According to DFT (r2SCAN), W diffusion along the coincidence interface of Ru(0001) with Si-terminated 3C-SiC(111) (near-coincidence 4:3 cell, rotated through 30°, SiC layer under 1.4% and 1.4% in-plane strain) (remark: this method missed its lab check; an idealized interface) has a substitutional W energy relative to the most stable W site there of 0.00 eV and an energy of the W_Ru–v_Ru pair above the most favourable W configuration there of 2.03 eV.